cubic VFe₄Pt [F4̄3m]
functional: DFT-r2SCAN
states at Fermi level with spin-orbit coupling: 0.60 per eV per atom
cohesive energy with spin-orbit coupling: 4.85 eV/atom

monoclinic Co₂Ni₃Pt₂ [C2/m]
functional: DFT-r2SCAN
states at Fermi level with spin-orbit coupling: 0.80 per eV per atom
cohesive energy with spin-orbit coupling: 4.84 eV/atom

CeIrIn [P-62m]
functional: DFT-r2SCAN
states at Fermi level with spin-orbit coupling: 1.26 per eV per atom

Bi2NiCrO6 [P21/c]
functional: r2SCAN+U
states at Fermi level with spin-orbit coupling: 0.20 per eV per atom

orthorhombic Ba₃Co₂Sn₇ [Cmmm]
functional: DFT-r2SCAN
states at Fermi level with spin-orbit coupling: 0.60 per eV per atom

tetragonal NaIrIn₅ [P4/mmm]
functional: DFT-r2SCAN
states at Fermi level with spin-orbit coupling: 0.35 per eV per atom

Ca2Pt3ZnAl4 [P-4m2]
functional: DFT-r2SCAN
states at Fermi level with spin-orbit coupling: 0.48 per eV per atom
cohesive energy with spin-orbit coupling: 4.45 eV/atom

tetragonal BaScSb [I4/mmm]
functional: r2SCAN+rVV10
states at Fermi level with spin-orbit coupling: 0.65 per eV per atom